Mg2Cd5Te7 (Imm2) / r2SCAN0 / calculated band gap: 2.93 eV
Cs4Cu3Ag (Pmm2) / AM05 / calculated band gap: 0.00 eV
Ba4ZnIn (P4/mmm) / HSE06 / calculated band gap: 0.00 eV
orthorhombic BiBa2KO5 (No. 71), (010) biaxial strain, ε = -3% / LDA (VWN) / calculated band gap: 1.71 eV
La2Cr2O3S2 (I4/mmm) / HSE06 (remark: not the ground state; doubtful) / calculated band gap: 1.15 eV
rhombohedral Al2Ga5PAs6 (No. 160) / GW (G₀W₀@HSE06) / calculated band gap: 2.03 eV
tetragonal dipotassium pentafluoroaluminate (K2AlF5) (No. 123) / HSE06 / calculated band gap: 8.52 eV
tetragonal Sn2ZrHfS8 (No. 119) / LDA / calculated band gap: 0.71 eV
rhombohedral Pb2Zn3CdO8 (No. 166) / HISS / calculated band gap: 1.52 eV
monoclinic Sn2Pb3CdSe4Te2 (No. 5) / LDA (remark: doubtful: the gap is so narrow that the bands may be crossed or inverted) / calculated band gap: 0.10 eV
Na2PbHgCl6 (R3), +1.5% uniaxial strain along [1-100], other dimensions held / HSE06 / calculated band gap: 3.32 eV
chalcopyrite copper aluminum selenide (No. 122), (100) biaxial strain, ε = +1% / HSE06 / calculated band gap: 2.25 eV; vs expt.: unstrained CuAlSe2 (I-42d): band gap 2.67 eV (direct)
rhombohedral CuRu4Ti3 (No. 166), same cell size and shape as Ti3Ru4Al / r2SCAN / calculated band gap: 0.00 eV
triclinic BiAg2NaBr4Cl2 (No. 1) / DD-r2SCANH / calculated band gap: 4.42 eV
tetragonal ZnCdGe2As4 (No. 82) / HSE06 / calculated band gap: 0.67 eV
Ti6SeO5 (P-62m), -1% biaxial strain in the (10-10) plane / optB86b-vdW / calculated band gap: 0.00 eV
tetragonal B2CSe (No. 122), same cell size and shape as B2CS / HSE06 / calculated band gap: 1.51 eV
RaCd2Sb2 (P-3m1), at 2 GPa / r2SCAN-L / calculated band gap: 0.23 eV
Ba2ZnTe2F2 (P-4m2) / PBEsol / calculated band gap: 1.51 eV
CaPbTe2 (P4/mmm), on the lattice of CaSnTe2 / PBEsol / calculated band gap: 0.89 eV
trigonal Zn3BeTe4 (No. 156) / HSE06 / calculated band gap: 2.55 eV
tetragonal IrLaNaSr2 (No. 123) / HSE06 / calculated band gap: 0.00 eV
HfSiO4 (P4/nbm) / HSE06 / calculated band gap: 5.69 eV; vs expt.: HfSiO4 (amorphous): band gap 6.0 eV
alpha-cristobalite SiO2 (P41212) / LDA / calculated band gap: 5.53 eV; vs expt.: SiO2 (quartz, P3121): band gap 9.0 eV (approximate)
In2Al5As6Sb (R3m), -1.5% biaxial strain in the (0001) plane / sX-LDA / calculated band gap: 0.00 eV
trigonal HfLi2N2 (No. 164) / DD-RSH-CAM / calculated band gap: 3.20 eV
rhombohedral Sn2HfS6 (No. 148), at 2 gigapascals / DD-r2SCANH / calculated band gap: 1.49 eV
Na3PSe4 (Pmn21), on the lattice of Ag3PSe4 / vdW-DF3-opt1 / calculated band gap: 1.41 eV
CSbO3 (R-3m) / HSE06+D3 / calculated band gap: 2.66 eV
trigonal Al2SrC2 (No. 164), (0001) biaxial strain, ε = +1.6% / rSCAN / calculated band gap: 0.73 eV
orthorhombic Bi2In2CuAg (No. 22) / HSE06 (remark: doubtful: it relaxed to a cell whose proportions differ from the given one's by over 8%) / calculated band gap: 0.00 eV
Li7TaO6 (R3) / QSGW / calculated band gap: 8.17 eV